Computed values

crystal, symmetry, system, functional, remark, result
additional bismuth atom in the amorphous Hf41Si11N48 matrix, -, "relaxed from the largest voids, site-averaged", RPBE on r²SCAN geometries, the same calculation in r2SCAN missed its lab check; a learned potential made the glass; single hops understate the barrier to diffusion, "lowest single-hop migration barrier 1.15 eV; insertion energy at the transition state of the easiest hop, with respect to bulk Bi 3.32 eV"
"hydroxylated rutile SnO2(110) (OH_t 4.7 nm⁻², OH_br 4.7 nm⁻²)", -, "surface O atom (bonded to 2 Sn; accepting an H bond from N, accepting an H bond from O; 0.7 Å below the adsorbate-free surface's top heavy atom) beside the adsorbed product of the step (O)2Sn(NMe2)2* + H2O → (O)2Sn(NMe2)(OH)* + HNMe2 (earlier: Sn(NMe2)4 binds at O-H and loses NMe2 as HNMe2, then the grafted group loses NMe2 as HNMe2 to another O-H), adsorbed at a surface density of 0.78 × 10¹⁴ per cm²", r²SCAN ΔSCF on r²SCAN+rVV10 geometries, "its lab check passed, but had no case like this; one NMe2 had taken a further hydrogen beforehand, which the equation doesn't show; the product may have lower forms", "EB(O 1s) (adsorbate-free surface E_vac = 0, calibrated to one experimental line) 535.47 eV; O 1s binding energy shift relative to the substrate peak -0.54 eV; O 1s initial-state shift vs. the substrate line -0.60 eV; final-state term of ΔEB(O 1s) relative to the substrate peak 0.06 eV"
corundum (Al2O3), -, "complex of a fluorine atom occupying an oxygen lattice site and a hydrogen interstitial (F(O)–H(i)), total magnetic moment 1 μB for q = +1 and 0 μB for q = 0", HSE06 hybrid DFT, "one charge is never the lowest (negative U); one vibration describes it poorly; such barriers missed their lab check, and real ones can be far lower", "classical electron trapping barrier from configuration-coordinate potential energy curves, defect charge +1 before capture 0.60 eV; Marcus electron-capture barrier, q = +1 0.15 eV; hole capture barrier Eb (classical, CCD, initial charge state q = 0) 0.18 eV; nonradiative hole capture barrier in the Marcus approximation, charge state 0 before capture 0.11 eV"
HF2⁻-induced splitting of InCl2(H2O)-NHIn(OH)2(H2O) (InN model cluster) at its In–N bond under aqueous conditions, -, "3 additional explicit water molecules, 1 M etchant, pathway in which the metal first binds the incoming group", ωB97M-V/SMD//B3LYP-D4, "this method missed its lab check; includes the metal's uptake of water; the metal may hold too few waters; forms with a further bridge, which can be much lower, were left out", "Gibbs energy change ΔG for forming the prereaction complex from the separated reactants at 25 °C -40.8 kJ/mol; ΔG of TS1 for In-F bond formation at 25 °C with respect to the separate reactants -15.5 kJ/mol; Gibbs free energy of the intermediate (bond intact, new non-water ligand on the metal) relative to the separated reactants at 25 °C -58.0 kJ/mol; Gibbs free energy of TS2 (In–N bond cleavage with H transfer) relative to the separated reactants at 25 °C 1.4 kJ/mol; Gibbs free energy change from the separated reactants to the product complex at 25 °C -79.4 kJ/mol"
Nb, "Im-3m, cubic", "sheared along [001] on (110), cell otherwise free to relax", r2SCAN meta-GGA, the structure may change to another form before the highest stress; past the first instability in r2SCAN, minimum eigenvalue of the acoustic tensor at 35% shear strain -5.5 GPa
Mo3Al, "Pm-3n, cubic", yttrium atom occupying a molybdenum lattice site (Y(Mo)), optB86b-vdW on r²SCAN geometries, not checked against measurements, "Y impurity formation energy, referenced to bulk Y and bulk Mo 1.89 eV"
reaction Ir(EtCp)(CO)2* → Ir(cyclo[C(CHCH3)CHCHCHCH])(CO)2* + H* on Ir(111) precovered with 1.9 (EtCp) per nm², -, supercell area of 1.61 nm², harmonic transition-state theory on r²SCAN+rVV10//rev-vdW-DF2, "the same calculation in rev-vdW-DF2 missed its lab check on clean surfaces' barriers; may be too fast, as any rise to the separated fragments isn't counted", "log10 of the reactive sticking coefficient at 300 °C, neglecting site blocking by the layer 0.0"
otherwise clean InN(11-20) surface, -, "reaction C2H5* + H* → C2H6(g) (recombinative desorption) at two bonded surface atoms (In-C2H5 and N-H), 1.40 nm² supercell", r²SCAN+rVV10, -, "change in activation barrier due to zero-point energy -0.04 eV; ΔE_ZPE of the reaction, with the products at infinite separation -0.02 eV"
gas-phase reaction HfMe(OMe)3 → Hf(OMe)3 + Me, -, -, a collision-limit estimate on PBE0-D3(BJ), not checked against measurements, log10 of an upper bound on the high-pressure rate constant in s⁻¹ at 200 °C -15.7; log10 of an upper bound on the high-pressure rate constant in s⁻¹ at 300 °C -9.7; log10 of an upper bound on the high-pressure rate constant in s⁻¹ at 400 °C -5.4
"bare GaAs(110) following hydrogen adsorption, 11.8 × 10¹⁴ cm⁻² H added", -, "removal of one surface atom as GaH3(g), 1.35 nm² supercell", HSE06//r²SCAN+rVV10, "not checked against measurements; a rebuilt layer, which a real surface needn't reach; an upper bound", "lowest-energy removal cost among the sites examined, any ligands taken off the surface 2.45 eV"
PtAl2, "Fm-3m, cubic", "freestanding 1.08 nm (100) film, thickness 7 atomic layers, two Al-terminated surfaces, T = 300 K, I ∥ [011]", RPBE on rescaled r²SCAN geometries, not checked against measurements, ballistic conductance per unit width for a Fermi level shift of -0.2 eV 10.2 G₀/nm; ballistic conductance per unit width for a Fermi level shift of -0.1 eV 10.3 G₀/nm; ballistic conductance per unit width for a Fermi level shift of +0.1 eV 9.27 G₀/nm; ballistic conductance per unit width for a Fermi level shift of +0.2 eV 10.1 G₀/nm
dissociation of adsorbed SiH4 into adsorbed SiH3 and H on PF3-precovered Ni/Si-terminated NiSi(111) (2.6 PF3/nm²), -, supercell area of 1.16 nm², RPBE//rev-vdW-DF2, not checked against measurements, ΔE_rxn (species adsorbed separately) -1.28 eV
monoclinic ZrO2, "P21/c, monoclinic", "nitrogen atom occupying an oxygen lattice site (N(O)), O site in a shell of 3 Zr, mean radius 2.09 Å, charge states 0 and -1 with net moments of 1 μB and 0 μB respectively, the -1 state being metastable", HSE06 hybrid DFT, one charge is never the lowest (negative U), ΔQ in the one-dimensional configuration coordinate diagram (0/-1) 2.17 amu^½ Å; peak atomic displacement for the 0/-1 charge-state pair 0.14 angstrom
bare GaN(10-10), -, "F atom (bonded to C; F-C 1.37 Å; one of 4 alike) of intact adsorbed hexafluorobutadiene, coverage 1.01 per nm²", HSE06 ΔSCF on r²SCAN+rVV10 geometries, not checked against measurements, F 1s chemical shift referenced to F bonded to C in gas-phase C4F6 (F–C 1.31 Å) -3.74 eV
adsorbate-free Al(111), -, "surface Al atom (bonded to 9 Al, and to 2 O of the adsorbate; 0.1 Å above the adsorbate-free surface's top heavy atom) beside the adsorbed product of the step O2 → O* + O* (O2 dissociates at its O-O bond), adsorbed at a surface density of 0.91 × 10¹⁴ per cm²", r²SCAN+rVV10, the product may have lower forms, length of the shortest aluminum–aluminum bond 2.77 angstrom; longest Al-Al bond distance 3.02 angstrom; length of the Al-O bond to the adsorbed species 1.82 angstrom
"N2O* → N2* + O* step on rhodium(111) carrying 2.5 preadsorbed N,N'-dimethylacetamidinate (Me-amd) ligands per nm²", -, "1.57 nm² cell, Me-amd: N,N'-dimethylacetamidinate", rev-vdW-DF2, -, "d(N–O) at the transition state for the bond being cleaved 1.43 angstrom; rigid-slab imaginary frequency at the first-order saddle point, given as a positive number 110 cm^-1; total net Bader charge of the adsorbed species in the TS geometry -0.87 e; ZPVE correction to the forward barrier height -0.03 eV"
amorphous In-Ga-Zn oxide (In:Ga:Zn = 4:1:1), -, "Zn atom (bonded to 4 O at 1.90 to 2.06 Å), defect-free, quenched sample 5", HSE06 on r²SCAN geometries, such values missed their lab check; a learned potential made the glass, ⁶⁷Zn quadrupole coupling constant (C_Q) -23.3 MHz
amorphous Ta2O5, -, "one triplet O2 molecule, at one cell's bottleneck, in a ring of 6 Ta and 6 O atoms, centred 1.8 Å from the nearest atom of the undisturbed glass, closest contact O to O 2.25 Å", transition-state theory on r²SCAN+rVV10, "not checked against measurements; a learned potential made the glass; bonds of the glass change; the search can miss sites where the gas takes an electron or reacts; the barrier is only a lower bound for its path; one of the path's saddles is unconfirmed, so the barrier may be too low; a lower path may be missing; uncertain by an order of magnitude or more; a real film may be far more permeable", base-10 logarithm of the gas permeability of that cell in mol/(m·s·Pa) at 25 °C in the dilute limit -70.3; base-10 logarithm of the gas permeability of that cell in mol/(m·s·Pa) at 200 °C in the dilute limit -50.1; base-10 logarithm of the gas permeability of that cell in mol/(m·s·Pa) at 400 °C in the dilute limit -39.9
layered hexagonal (held flat) GaN with Zn on 16.7% of the cation sites and Hf on 16.7% of the cation sites, -, "clamped to the wurtzite phase's (0001) plane at 0% biaxial strain, one quasi-random Ga32Zn8Hf8N48 cell", r²SCAN+rVV10, the same calculation in HSE06 missed its lab check, theoretical VBM–CBM gap (counting any defect levels) 1.8 eV
gaseous In(NH2)(NHtBu)2, -, name: amidobis(tert-butylamido)indium, ωB97X-D3(BJ), -, zero-point energy correction 8.217 eV
ordered inverse spinel Zn2SnO4, "P4122, tetragonal", indium atom occupying a tin lattice site (In(Sn)), DD-RSH-CAM, a charge may not be stable; this method missed its lab check on levels, FWHM at 300 K of the luminescence from electron capture by a centre of charge 0 0.73 eV
"SiFI2(ads) → SiFI(ads) + I(ads) on C54-TiSi2(131) (Si/Ti termination, a < b < c)", -, -, rev-vdW-DF2, -, "rigid-slab imaginary frequency at the first-order saddle point, given as a positive number 65 cm^-1"
amorphous In-Ga oxide (In:Ga = 1:5), -, "Ga atom (bonded to 4 O at 1.80 to 1.92 Å), defect-free, quenched sample 8", HSE06 on r²SCAN geometries, such values missed their lab check; a learned potential made the glass, C_Q(⁷¹Ga) 19.9 MHz
sinoite (Si2N2O), -, "complex of a boron atom occupying a silicon lattice site and a nitrogen-on-oxygen antisite (B(Si)–N(O)), q = -1, S = 1/2, approximately C1 symmetry", DD-PBE0 on HSE06 geometries, -, total spin-up minus spin-down population of the B atoms -0.01 electrons; total spin-up minus spin-down population of the N atoms 0.98 electrons; total spin-up minus spin-down population of the O atoms 0.01 electrons; total spin-up minus spin-down population of the Si atoms 0.02 electrons
wurtzite ZnO, P63mc, "Li on Zn's site next to S on O's site, charge 0, spin 1/2, about Cs symmetry, nucleus: S with 3 Zn at 2.28 to 2.30 Å and 1 Li at 2.43 Å, part of the defect and with the most spin", HSE06 hybrid DFT, this charge is never the stable one; the isotropic part lacks core polarization, smallest-magnitude principal value of the ³³S hyperfine tensor -44.7 MHz; ³³S A-tensor eigenvalue with the middle absolute value -44.8 MHz; ³³S HFC tensor principal component (largest in magnitude) 142 MHz
hydrogen interstitial defect in amorphous In-Ga-Zn oxide of metal composition In:Ga:Zn = 1:1:4, -, "mean across 5 OH sites, each with 1 In and 2 Zn next to its O, Fermi level at the bottom of the conduction band, with respect to ½H2", HSE06 hybrid DFT, a learned potential made the glass; not checked against measurements, defect formation energy E^f[X^q] for q = +1 -0.67 eV
the reaction Al(N(CH3)2)2(CH3O)* → Al(N(CH3)2)2* + CH3O* on Al-terminated D023-ZrAl3(110), -, -, rev-vdW-DF2, this method missed its lab check, "Ea from the adsorbed reactant 0.76 eV; apparent activation barrier, referenced to the gas-phase reactant -2.68 eV"
InF3(01-12), -, "ligand transfer F* + SiCl(CH3)3 → Cl* + SiF(CH3)3, which hands Cl to a top In atom (originally bonded to 6 F), 1.17 nm² cell", r²SCAN+rVV10, not checked against measurements, binding energy of the reactant on the surface before reaction (negative if bound) -0.48 eV; energy of reaction between the separated reactants and the separated products -0.71 eV; E(adsorbed products) − E(separated reactants) -1.29 eV; desorption energy of the product molecule 0.58 eV
NH2 adsorbed on Ru(10-15) precovered with 1.2 dmpd per nm², -, "1.69 nm² cell, dmpd: 2,4-dimethylpentadienyl", rev-vdW-DF2, this method missed its lab check on clean surfaces, formation energy ΔEf with respect to gaseous NH3 and H2 -1.09 eV
K on Zr's site in amorphous Cu50Zr50, -, mean over sites, RPBE on r²SCAN geometries, not checked against measurements; a learned potential made the glass; only 1 site gave a value, energy of substitution with K and Zr chemical potentials taken from the bulk elements 3.34 eV
elementary reaction MoF5* → MoF4* + F* on Si-terminated MoSi2(112) (tetragonal phase) at a preadsorbed Si coverage of 16.9 nm⁻², -, supercell area of 1.24 nm², rev-vdW-DF2, "this method missed its lab check on clean surfaces' barriers; the layer has a lower arrangement that the search missed; the surface itself rearranges; counts from the reactant's rearranged layer; no saddle, as the path falls straight to the products", peak energy of the proposed reaction pathway with respect to the gaseous reactant -1.89 eV
YF3(010), -, "reaction YI* + F* + SiI4(g) → YI2* + SiFI3(g) at a top Y atom (originally bonded to 8 F), 1.66 nm² cell", r²SCAN+rVV10, not checked against measurements, energy of reaction for ligand uptake -0.38 eV